DFT results

reaction MoO2Cl2* + SiH3* → MoO2Cl* + SiH3Cl* on the Si-terminated tetragonal MoSi2(112) surface by optB88-vdW//rev-vdW-DF2 (remark: this method puts whole depositions too far uphill; the surface itself rearranges) → energy of reaction with all species adsorbed separately 0.19 eV
C(ads) on IrAl(110), Al/Ir-terminated by rev-vdW-DF2 → smallest bond length between C of the adsorbate and Al of the surface 1.97 Å, smallest bond length between C of the adsorbate and Ir of the surface 2.04 Å
trimethylsilyl chloride adsorbed on the bare (110) surface of RuO2, coverage 0.85 per nm², intact by r2SCAN+rVV10 (remark: the slab's magnetism is unchecked; the slab's magnetism is probably much exaggerated; at best metastable, as a reacted form is lower in r2SCAN+rVV10) → net Bader charge of the adsorbate 0.18 e, ΔWF on adsorption -1.14 eV, absolute value of the Hirshfeld magnetic moment on the adsorbate 0.00 μ_B
Pca2_1 Hf0.5Zr0.5O2 (101) slab in vacuum (8 cation layers), polar axis c, Hf and Zr in alternate planes, with 2 × (OH⁻ added on the positive face and H⁺ added on the negative face) per 37 Å² cell by LDA on r2SCAN+rVV10 geometries (remark: not checked against measurements; includes the effect of the field from its faces' net charge; it may have no barrier to the lower form; only metastable) → surface excess energy per unit area relative to the parent crystal and gaseous H2O at 0 K, averaged over both sides 1.147 J m-2, E − E_ref (ref.: bulk monoclinic P21/c with isolated H2O at 0 K) 372.7 meV per cation, E(products) − E(reactants) per pair of charges put on the faces when the bare slab takes up H2O -2.087 eV
gas-phase dissociative ionization e⁻ + GaMe2(NMe2) → GaMe2⁺ + NMe2 + 2 e⁻ by r2SCAN-D4//ωB97X-D3(BJ) (remark: not checked against measurements) → thermodynamic energy threshold E_thr at 0 K 9.18 eV
reaction Mo(N(CH3)2)(NH)* + H* → Mo(NH)* + HN(CH3)2* on Mo/N-terminated β-Mo2N(001) by rev-vdW-DF2 (remark: this method puts whole depositions too far uphill; the program warned about an electronic state) → energy of reaction with all species adsorbed separately 1.22 eV
bare Cu(111), reaction [C2H2N3]* + HfCp(NMe2)3 → NMe2* + [C2H2N3]Hf(C5H5)(NMe2)2* (HfCp(NMe2)3 = (cyclopentadienyl)tris(dimethylamido)hafnium) at a full inhibitor layer of 1,2,4-triazole (bound by triazole → C2H2N3* + ½ H2; 5.4 per nm²), 1.48 nm² cell by r2SCAN+rVV10 (remark: not checked against measurements; a structure isn't fully relaxed; from a constrained structure, not a true saddle) → transition-state energy relative to the separated reactants 1.86 eV, activation energy from the adsorbed state 3.18 eV
Mo(110) with 3.6 Cl/nm² on the terrace, etch step *MoO2Cl + *Cl → MoO2Cl2(g) (the Mo is an adatom, and takes Cl from the terrace), 1.12 nm² cell by r2SCAN+rVV10 (remark: not checked against measurements) → activation energy E_a 0.66 eV, reverse barrier from an intermediate 0.06 eV, overall energy barrier, desorption included (largest energy rise from any state to any later state) 6.01 eV
the reactant complex of the gas-phase ligand exchange WF6 + AlCl3 → WClF5 + AlCl2F, singlet by ωB97X-D3(BJ) → r_Al–F (bond formed during the reaction) 1.96 Å, Mayer bond order (MBO) of the Al–F bond created during the reaction 0.37
solid Ti(C5H4SiMe3)(C7H7) (C5H4SiMe3 has SMILES C[Si](C)(C)c1cc[cH-]c1, C7H7 has SMILES C1=CC=C[CH-]C=C1), molecular crystal, space group P21/c, 4 formula units per primitive cell, hypothetical packing copied from the Zr analogue by rev-vdW-DF2 (remark: this method missed its lab check on differences between like compounds) → zero-point energy change on sublimation -3.8 kJ/mol
cubic rhodium (Fm-3m), substitutional Ag (Rh site) at the 1/2⟨110⟩ dislocation of edge character, Burgers vector 1/2⟨110⟩, line along ⟨112⟩, glide plane (111), one defect per 9.3 Å of line by PBEsol → Ag nearest-neighbour distance at the dislocation core 2.64 Å, Löwdin Q(Ag), core site 0.46 e, lowest-energy site to core center distance 4.4 Å, ΔV/V (Voronoi) of its most favorable site in the clean core 7.6 %
orthorhombic Pca2₁ ZrO2, clamped to the polar phase's (111) plane at -1% biaxial strain, in its own lowest orientation by r2SCAN (remark: not checked against measurements) → minimum pseudocubic lattice parameter 5.060 Å, intermediate pseudocubic lattice parameter 5.074 Å, longest pseudocubic axis 5.262 Å